DFT results

## cubic Si (Fd-3m), Au_Si at a Lomer edge dislocation, Burgers vector 1/2⟨110⟩, line along ⟨110⟩, glide plane (001), core structure: 5/7 ring, one defect per 15.4 Å of line
r2SCAN results
remark: not checked against measurements; the crystal between the cell's cores is strongly sheared
charge transition level ε(0/-1) at the dislocation core, relative to the bulk VBM: 0.30 eV
bulk defect level (+1/0) above E_v: 0.14 eV
bulk defect level (0/-1) above E_v: 0.50 eV

## gaseous BCl2(NSi2H6), name: dichloro(disilylamino)borane
ωB97M-V without VV10//ωB97X-D3(BJ) results
molecular dipole moment: 1.50 D

## amorphous SiO2 with 4.1×10¹⁴ OH/cm², reaction C4H11O2Si* + H* → C4H10 + H2O2Si* at a full inhibitor layer of butyltrihydroxysilane (bound by Si(nBu)(OH)3 + H* → SiC4H11O2* + H2O; 2.8 per nm²), surface cell area 1.45 nm²
ωB97M-V//r2SCAN+rVV10 results
remark: r2SCAN+rVV10 missed its lab check on layers' densities and losses; one patch of a glass that a learned potential made; the slab has a lower form
reaction energy before product desorption: -0.97 eV
reaction energy ΔE, products fully separated: -0.54 eV
desorption energy of the gaseous by-product: 0.43 eV

## Al(CH3CH(CH2)CH3)2I surface species on the Al-terminated (110) facet of Al3Ti
rev-vdW-DF2 results
remark: this method missed its lab check; some starts fell apart, so it may be short-lived
adsorption energy (negative values indicate binding): -1.48 eV
formation energy (reference phases: Al(s), CH4(g), HI(g), H2(g)): 2.62 eV

## regular Si-O bond near the interface of HfO2/SiO2 on Si0.75Ge0.25(001) strained to Si, 0.5 Å into the amorphous SiO2 from interface 1, the upper (001) face of Si0.75Ge0.25 against SiO2, total charge 0, reaction: Si-O + NH3 → Si-NH2 + H-O
r2SCAN + transition-state theory with a kT/h prefactor results
remark: one path at one site in one model; not checked against measurements
common logarithm of the forward rate coefficient in s⁻¹, with zero-point correction, at 125 °C: -24.8
common logarithm of the forward rate coefficient in s⁻¹, with zero-point correction, at 400 °C: -9.2

## isolated Rb⁰–Xe⁰ atom pair, vs. E_cm, classical scattering on the repulsive part of V(r), lowest state found
scalar-relativistic CCSD(T) results
remark: not checked against measurements
momentum transfer cross-section σ_mt at a collision energy of 100 eV: 6.24 Å²
momentum transfer cross-section σ_mt at a collision energy of 300 eV: 3.63 Å²
momentum transfer cross-section σ_mt at a collision energy of 1000 eV: 1.90 Å²
momentum transfer cross-section σ_mt at a collision energy of 3000 eV: 0.994 Å²

## AlAs, tantalum substituting for aluminum, neutral charge state, spin magnetic moment 2 μ_B
PBEsol (partly with r2SCAN force constants) + T-matrix results
remark: not checked against measurements; leaves out scattering by the defect's spin or reorientation
resonant frequency of phonon–defect scattering: 1.6 THz

## h-BN-like Zn0.67Mg0.33O with 8.33% Be substitution on the cation sublattice, layers constrained to be planar, zero stress, one Zn28Mg16Be4O48 special quasirandom structure (SQS)
PBEsol results
remark: not checked against measurements
energy referenced to the wurtzite polymorph: 82.1 meV per formula unit

## a-Si3N4 slab terminated by NH2 (4.3 nm⁻²) and NH (4.3 nm⁻²), reaction [C5H9O2]* + MoO2Cl2 → Cl* + [C5H9O2]MoO2Cl at a full inhibitor layer of pivalic acid (bound by tBuCOOH + NH2* → C5H9O2* + NH3; 3.4 per nm²), surface cell area 1.16 nm²
HSE06-D3(BJ)//r2SCAN+rVV10 results
remark: not checked against measurements; its edge-sharing tetrahedra may be unusually reactive; one patch of a glass that a learned potential made; the slab has a lower form
ΔE_r for non-interacting reactants going to non-interacting products: 0.30 eV

## amorphous HfO2 and amorphous SiO2 between TiN(001) electrodes with 1.7 more O per nm², mean line of the regular O atoms 3 to 5.5 Å from the metal in the amorphous SiO2 in a stack
r2SCAN ΔSCF results
remark: one small model of the interface; the shift's zero is unsure by a few tenths of an eV; includes this model's interface dipole
O 1s CLS vs. mean BE in a-HfO2 at 3–5.5 Å from the metal: 1.30 eV

## electron-induced heterolytic cleavage CH2=NH → HCNH⁺ + H⁻ in the gas phase, parent molecule: methanimine
CCSD(T)//ωB97X-D3(BJ) results
remark: not checked against measurements
0 K thermochemical threshold energy: 10.36 eV

## N2O adsorbed on hydroxylated bixbyite In2O3(111), with 3.4 bridging OH per nm², coverage 0.56 per nm², intact
RPBE-D3//r2SCAN+rVV10 results
remark: not checked against measurements
E_ads (negative for stable adsorption): -0.27 eV

## shorted MIM capacitor with a wurtzite GaN(0001) dielectric and Pd(111) electrodes, idealized single-domain stack with sharp interfaces, film of 8 cation planes, its in-plane lattice imposed on cubic close-packed Pd
r2SCAN+rVV10 results
remark: this method missed its lab check; includes any change in the interface's bonding
Δφ_Bn on switching P from pointing toward the electrode to pointing away from it: 0.22 eV
n-type Schottky barrier shift for P away from the electrode relative to P toward it, rescaled to a thick ferroelectric layer: 0.22 eV
λ_eff of the electrode/film interface: 0.007 Å

## gas-phase reaction BiH2(NiPr2) → BiH + HNiPr2
CCSD(T)//PBE0-D3(BJ) results
remark: not checked against measurements; spin-orbit coupling is treated only roughly
ΔH_rxn at 298 K: -29.9 kJ/mol

## interstitial Ni in a-SiN:H with 20 at.% H, charge state +1, E_F at midgap, averaged over the lowest-energy site of each cell
r2SCAN+rVV10 on r2SCAN geometries results
remark: not checked against measurements; the glass is a bond-switching model
solution energy referenced to bulk Ni: 1.60 eV
incorporation energy relative to an isolated Ni atom: -3.24 eV

## isolated slab with 8 metal-atom layers built from bulk ferroelectric Pca21 HfO2 in the (011) orientation, c as polar axis, positive polar surface decorated with Cl⁻ and negative one with H⁺, areal density 1 per 37 Å² each
r2SCAN on r2SCAN+rVV10 geometries results
remark: not checked against measurements
surface energy (mean of both faces, relative to the crystal and free HCl at 0 K): 1.16 J/m^2
excess energy over the bulk monoclinic (P21/c) polymorph and free HCl molecules at 0 K: 398.5 meV per cation
parent-crystal ΔE vs. bulk monoclinic (P21/c): 61.7 meV per cation